Simulation summary

| formula | case | theory | remark | Fermi level relative to the conduction band minimum in the rigid-band model of the undoped host with the same number of electrons [eV] | g(EF) of the undoped host in the rigid-band model at equal electron concentration [per eV per cm³] |
|---|---|---|---|---|---|
| SiGe:Bi (F-43m, [Bi] = 1.5×10²¹ cm⁻³, 6.25% of the Si sublattice) | ordered alloy, periodically repeated neutral dopants, lattice constants fixed at the undoped r2SCAN values, no SOC | r2SCAN meta-GGA | not checked against measurements | 0.359 | 6.9e+21 |